Calculations on an In atom (bonded to 6 O at 2.14 to 2.58 Å) in amorphous indium gallium zinc oxide with an atomic ratio of In:Ga:Zn = 1:1:2 (pristine structure from quench run 7) with HSE06 on r2SCAN geometries (remark: such values missed their lab check, which had only other elements; a learned potential made the glass) yield a ¹¹⁵In quadrupolar coupling constant C_Q of 247 MHz.
Calculations on an In atom (with a share of the trapped electrons; neighbours O at 2.05, 2.23, 2.25 and 2.27 Å; nearest metal Ga at 2.84 Å; 1.78 Å from the defect) at an O vacancy with one H 2.0 Å away (charge -1; as H on metal; the missing O was bonded to 3 In and 1 Ga; the metals nearest to the vacant site are Ga at 1.8 Å, In at 1.8 Å, In at 2.2 Å, In at 2.4 Å and Ga at 3.8 Å) in amorphous indium gallium zinc oxide with an atomic ratio of In:Ga:Zn = 3:2:1 with r2SCAN (remark: such values missed their lab check, which had only other elements; a learned potential made the glass; it may ionize in a larger cell; metals trap two of the electrons, and in HSE06 such forms are almost never as stable as charge +1; the sign means little, as η is near 1) yield a ¹¹⁵In quadrupolar coupling constant C_Q of -166 MHz and an asymmetry η_Q of the quadrupole coupling tensor of 0.97.
With HSE06 on r2SCAN geometries, we obtain for an In atom (bonded to 6 O; 3.78 Å from the defect) at an O vacancy holding one H (charge -1; as H on metal; the missing O was bonded to 4 In; nearest metals In at 2.0 Å, In at 2.4 Å, Zn at 2.6 Å, In at 2.8 Å and In at 2.8 Å) in amorphous indium gallium zinc oxide with an atomic ratio of In:Ga:Zn = 10:1:1 (remark: such values missed their lab check, which had only other elements; a learned potential made the glass; it may ionize in a larger cell; metals trap two of the electrons, and in HSE06 such forms are almost never as stable as charge +1; includes a lasting rearrangement of the glass) a ¹¹⁵In quadrupolar coupling constant C_Q of 256 MHz.
With LAK on r2SCAN geometries, we obtain for an In atom (bonded to 5 O; 2.79 Å from the defect) at interstitial H (charge -1; as H on metal; nearest metals Zn at 1.7 Å, Ga at 1.9 Å, Ga at 2.8 Å, In at 2.8 Å and Zn at 2.9 Å) in amorphous indium gallium zinc oxide with an atomic ratio of In:Ga:Zn = 1:3:6 (remark: such values missed their lab check, which had only other elements; a learned potential made the glass; usually not the lowest form at this charge) a ¹¹⁵In quadrupolar coupling constant C_Q of -98 MHz.